First-principles data

| Compound | Case | Functional | Remark | Arrhenius activation energy of the reaction from the adsorbed state (250 °C) [eV] | Log10 of the rate constant of the reaction from the adsorbed state in s⁻¹ (250 °C) | Log10 of the reverse rate constant in s⁻¹ (250 °C) | Log10 of the reaction probability per collision (250 °C) |
|---|---|---|---|---|---|---|---|
| a-SiO2 slab with 4.1 surface OH per nm² | reaction [C2H3O2]* + HfCpCl3 → Cl* + [C2H3O2]Hf(C5H5)Cl2 (HfCpCl3 = trichloro(cyclopentadienyl)hafnium) at a full inhibitor layer of acetic acid (bound by AcOH + OH* → C2H3O2* + H2O; 3.4 per nm²), 1.45 nm² slab cell, gas phase at 10 Pa | transition-state theory on HSE06-D3(BJ)//r2SCAN+rVV10 | not checked against measurements; an unconfirmed saddle; one patch of a glass that a learned potential made; the slab has a lower form; with estimated vibrations | 1.24 | 1.1 | 2.4 | -9.4 |